Calculated properties

1L-Ga2S3 (α-In2Se3 type), at -1% biaxial strain, in a form with sixfold metals and the middle anion centred (AbCaB), on the polar form's lattice
functional: r2SCAN+rVV10
remark: not checked against measurements
energy relative to the polar form: 390.67 meV per 5-atom cell